Computed values

* VTaO4 (P2/c): HISS (remark: doubtful) calculated VBM–CBM gap 3.99 eV